Computed values

Q: What does DFT (r2SCAN) give for W₅ReSi₁₂ (Cmmm, #65)?
A: The shear modulus is 193 GPa and the Young's modulus is 455 GPa.

Q: What does r2SCANh give for KTaO3 (Pm-3m)?
A: The theoretical band gap is 3.43 eV.
Measurements on it find a band gap of 3.6 eV (n-type).

Task: estimate the r2SCAN, with faces that a learned potential relaxed and DFT didn't result for Zr2O3 (P-4m2).
Answer: formation energy of a 5 nm particle, from slabs that a learned potential relaxed and DFT didn't -3.220 eV per atom

Q: What does r2SCAN+U give for the (001) surface of Ga2Mo3O12 (P21/c) (on: cation)?
A: The adsorption energy of H2O on a metal or metalloid ion is -1.03 eV, the adsorption energy of NH3 on a metal or metalloid ion is -1.45 eV and the adsorption energy of H2O on a metal or metalloid ion less that of NH3 is 0.42 eV.